DFT results

- Sc3NiAl5 [P-62m], (10-10) surface, 5.8 Å film: SG4 WF 3.60 eV
- Nb6SnSe8 [P-3, trigonal], Br substitutional on Se (BrSe) (6-fold site), 1 of 16 replaced: r2SCAN (remark: doubtful: the average over energy may be far from the value at the Fermi level itself, and can even change the other way) density of electronic states g(E) within roughly 0.4 eV on either side of the Fermi level 0.268 states/eV per atom
- HfNbTi2O8 [C222, orthorhombic], neutral missing O atom (VO) (next to 1 Hf, 1 Nb and 1 Ti), supercell size: 36 atoms: PBEsol density of electronic states g(E) within roughly 0.4 eV on either side of the Fermi level 0.531 states/eV per atom, DOS spin polarization near EF 13.99 %, total spin moment ms of the cell 1.135 Bohr magnetons, largest atomic spin magnetic moment 0.138 Bohr magnetons
- Zr2RuGa8 [P4/mmm, tetragonal], Sn substitutional on Ga (SnGa) (site 2 of 3), 1 of 32 replaced: HSE06 (remark: doubtful: it includes the strain energy of another functional's geometry) substitutional energy 0.78 eV
- Sc3SnCN [P-3m1, trigonal], neutral Sc antisite on the Sn site (ScSn), vs. pure elements, 36 atoms/cell: PBEsol E_form 1.48 eV
- Rb2H2Te (010) [C2/c, monoclinic], film 8.9 angstroms in thickness: r2SCAN E_surf 0.21 J/m²
- Hf2PdCu [P4/mmm, tetragonal]: PBEsol incompressibility 155 GPa
- VFeGa, (110) film, thickness ~10 Å, In replacing the outermost Ga atoms: PBEsol WF 4.43 eV
- Au2InSn (11-20) [R3m, rhombohedral], film 7.9 angstroms in thickness: HISS density of electronic states g(E) within roughly 0.2 eV on either side of the Fermi level 0.299 states/eV per atom
- Ir2AuTe4 [Fd-3m, cubic]: r2SCAN lattice parameter a 11.25 Å
- CrNi5 (101) [P4/mmm, tetragonal], film 9.5 angstroms in thickness: PBEsol (remark: doubtful: the cells may be in different spin or electronic states, so their differences needn't come from the stated change) E_surf 2.85 J/m²
- Fe2Pd8Al (100) [C2/m, monoclinic], film 6.6 angstroms in thickness: HSE06 WF 4.32 eV